First-principles data

formula, symmetry, case, functional, (0001) out-of-plane strain [%]
PdPt4, No. 166, -0.8% (0001) biaxial strain, PBE, 0.914
1T-PtSe2, P-3m1, -1.5% biaxial strain in the (0001) plane, PBE+D3(BJ), 2.177